Simulation summary

r²SCAN gives the hexagonal AsC2Hf4Te(11-20) surface (space group No. 187) (3.4 Å film) an electron work function of 4.2 eV.